According to r2SCAN meta-GGA, Ta on Hf's site near the interface of monoclinic HfO2(001) on amorphous SiO2 (1.0 Å into the monoclinic HfO2 layer from interface 2, 7-fold coordinated by O) (remark: one site in one model; one charge is only metastable; the same calculation in HSE06 missed its lab check) has a transition level above valence band of monoclinic HfO2 (0/-1) of 4.80 eV.